First-principles data

Compound, Case, Functional, Remark, Result
Gd in contact with 4H-SiC(000-1), -, r²SCAN with HSE06 band edges, this method failed its lab check; 4f levels left out, electron barrier 2.20 eV; hole barrier 0.94 eV
Zr3Si2 in contact with Si(111), -, r²SCAN with HSE06 band edges, this method failed its lab check, electron barrier 0.45 eV; hole barrier 0.67 eV
W(110) on Zr-terminated SrZrO3(010), -, r²SCAN+rVV10 with HSE06 band edges, -, electron barrier 1.61 eV
"Hf2Si in contact with Si(111), with segregated In", -, r²SCAN with HSE06 band edges, this method failed its lab check, electron barrier 0.54 eV; hole barrier 0.58 eV
tetragonal ZrSiS(001)/monoclinic Rb2PaF7(20-1) interface, -, r²SCAN+rVV10 with HSE06 band edges, this method failed a lab check: a barrier's change between two metals on one substrate, electron barrier 0.43 eV; hole barrier 5.50 eV
CuZn(110) on LiGaO2(010) (β-NaFeO2 structure), -, r²SCAN+rVV10 with HSE06 band edges, -, electron barrier 1.57 eV
Pd2Si in contact with GaN(000-1), -, r²SCAN with HSE06 band edges, this method failed its lab check, electron barrier 1.99 eV; hole barrier 1.17 eV
NbRh in contact with GaN(000-1), -, r²SCAN with HSE06 band edges, this method failed its lab check, electron barrier 0.64 eV; hole barrier 2.51 eV
Bi(0001) on ZnO(11−20), -, r²SCAN+rVV10 with HSE06 band edges, -, electron barrier 0.20 eV
NiSi2 in contact with AlN(000-1), -, r²SCAN with HSE06 band edges, this method failed its lab check, electron barrier 1.05 eV; hole barrier 4.56 eV
monolayer ZrS3 on NbC(100), -, r²SCAN+rVV10 with HSE06 band edges, "this method failed a lab check: a barrier's change between two contacts, against spectra", electron barrier 0.022 eV; hole barrier 2.002 eV
amorphous Ga0.7Tb0.3O1.5 on 4H-SiC, -, r²SCAN with hybrid band edges, a learned potential made the glass; this method failed a lab check: barrier for electrons; 4f levels left out, electron barrier -0.471 eV
"Mo5Si3 in contact with Si(111), with segregated Ca", -, r²SCAN with HSE06 band edges, this method failed its lab check, electron barrier 0.27 eV; hole barrier 0.85 eV
monolayer ZrS2 on Cu(110), -, r²SCAN+rVV10 with HSE06 band edges, "this method failed a lab check: a barrier's change between two contacts, against spectra", electron barrier 0.334 eV; hole barrier 1.652 eV
ScH2 in contact with O-terminated diamond(100), -, r²SCAN with HSE06 band edges, this method failed its lab check, electron barrier 3.80 eV; hole barrier 1.49 eV
Yb3Si5 in contact with 6H-SiC(0001), -, r²SCAN with HSE06 band edges, this method failed its lab check, electron barrier 0.91 eV; hole barrier 1.99 eV
TiN(001) on rutile-structured SiO2(100), -, r²SCAN+rVV10 with HSE06 band edges, -, electron barrier 1.54 eV
Cr(110) on BaF2(111), -, r²SCAN+rVV10 with HSE06 band edges, -, electron barrier 2.46 eV
Bi_Si at the C49-TiSi2(021)/Si(110) interface, 1.19×10¹⁴ cm⁻², HSE06, an idealized interface; the same calculation in r2SCAN failed its lab check, electron barrier 0.42 eV; hole barrier 0.73 eV
cubic TiN(100)/orthorhombic TiP2S6(110) interface, -, r²SCAN+rVV10 with HSE06 band edges, this method failed a lab check: a barrier's change between two metals on one substrate, electron barrier 0.35 eV; hole barrier 1.97 eV
tetragonal NbAs(001)/cubic BAs(110) interface, -, r²SCAN+rVV10 with HSE06 band edges, this method failed a lab check: a barrier's change between two metals on one substrate, electron barrier 1.50 eV; hole barrier 0.25 eV
ScPd3 in contact with InP(100), -, r²SCAN with HSE06 band edges, this method failed its lab check, electron barrier 0.25 eV; hole barrier 1.08 eV
tetragonal CoSn2(101)/triclinic In4Sn3O12(01-1) interface, -, r²SCAN+rVV10 with HSE06 band edges, this method failed a lab check: a barrier's change between two metals on one substrate, electron barrier -0.25 eV; hole barrier 3.03 eV
film of amorphous Zr0.8Er0.2O1.9 on single-layer MoS2, -, r²SCAN with hybrid band edges, a learned potential made the glass; this method failed its lab check; 4f levels left out, electron barrier 2.247 eV; hole barrier 1.257 eV